Computed values

crystal & space group & system & measured & method & calculated band gap E$_{g}$ [eV] \\
\hline
tetragonal BiOBr & P4/nmm, no. 129 & - & band gap = 2.77 eV & PBE0@PBE & 3.74 \\
cubic SrTiO$_{3}$ & - & - & band gap = 3.2 eV (bulk) & r²SCAN0 & 4.45 \\
hcp Ti & - & (0001) surface plane, 4.6 Å thick & bulk Ti (P63/mmc): band gap = 0 eV (a metal, no gap) & PW91 & 0.00 \\
ordered Sn$_{0.5}$Ge$_{0.5}$O$_{2}$ & I4$_{1}$md, no. 109 & - & - & r²SCAN & 1.40 \\